{"compound": "shorted Pt(111)/w-Al0.67Sc0.33N(0001)/Au(111) stack, listed bottom/film/top", "system": "8 cation planes thick, ordered alloy with zigzag chains of the rarer cation, fcc Pt and fcc Au strained to fit the film, abrupt single-domain model, polarized away from the top interface, at the interface that the polarization points toward", "method": "r2SCAN+rVV10", "remark": "not checked against measurements", "areal density of contacts from the film's Al to the electrode's Pt [per nm²]": 10.9, "shortest length of contacts from the film's Al to the electrode's Pt [Å]": 2.52, "mean length of contacts from the film's Al to the electrode's Pt [Å]": 2.70, "areal density of contacts from the film's Sc to the electrode's Pt [per nm²]": 14.5, "shortest length of contacts from the film's Sc to the electrode's Pt [Å]": 2.69, "mean length of contacts from the film's Sc to the electrode's Pt [Å]": 3.14}